Calculated properties

Li17MnHfTa17O36 (Cm) by DFT (r2SCAN) => rigidity modulus 116 GPa, Young modulus 285 GPa